DFT results

| crystal | case | functional | remark | result |
|---|---|---|---|---|
| P on Ta's site in amorphous Ta4N5 | mean over sites | r2SCAN | not checked against measurements; a learned potential made the glass; only 1 site gave a value; sites were chosen for an easy hop of the host's atom | energy gained on bringing a Ta vacancy from far away to a neighbouring site -0.03 eV; activation energy of the vacancy hop relative to that of Ta itself (difference in barriers minus vacancy binding) 0.43 eV |
| Ti-for-Ta substitution in amorphous Ir45Ta55 | mean over sites | r2SCAN | not checked against measurements; a learned potential made the glass; only 2 sites gave a value; sites were chosen for an easy hop of the host's atom | energy gained on bringing a Ta vacancy from far away to a neighbouring site -0.05 eV; barrier to jump into a neighbouring Ta vacancy 0.31 eV |
| Mg-for-Ta substitution in amorphous Ta40W35Si25 | mean over sites | r2SCAN | not checked against measurements; a learned potential made the glass; only 1 site gave a value; sites were chosen for an easy hop of the host's atom | energy gained on bringing a Ta vacancy from far away to a neighbouring site 0.33 eV; barrier to jump into a neighbouring Ta vacancy 0.16 eV; activation energy of the vacancy hop relative to that of Ta itself (difference in barriers minus vacancy binding) -1.58 eV |
| Si on Ta's site in amorphous TaC | mean over sites | RPBE on r2SCAN geometries | not checked against measurements; a learned potential made the glass; some hops differ from the host atom's; only 1 site gave a value; sites were chosen for an easy hop of the host's atom | energy gained on bringing a Ta vacancy from far away to a neighbouring site 0.54 eV; activation energy of the vacancy hop relative to that of Ta itself (difference in barriers minus vacancy binding) -1.65 eV |
| Pd-for-Ta substitution in amorphous Ta50N32O18 | mean over sites | PBEsol on r2SCAN geometries | not checked against measurements; a learned potential made the glass; some hops differ from the host atom's; only 2 sites gave a value; sites were chosen for an easy hop of the host's atom | energy gained on bringing a Ta vacancy from far away to a neighbouring site -0.17 eV; activation energy of the vacancy hop relative to that of Ta itself (difference in barriers minus vacancy binding) 0.17 eV |
| Nb on Ta's site in amorphous TaB2 | mean over sites | RPBE on r2SCAN geometries | not checked against measurements; a learned potential made the glass; sites were chosen for an easy hop of the host's atom | energy gained on bringing a Ta vacancy from far away to a neighbouring site 0.00 eV; barrier to jump into a neighbouring Ta vacancy 1.73 eV; activation energy of the vacancy hop relative to that of Ta itself (difference in barriers minus vacancy binding) -0.10 eV |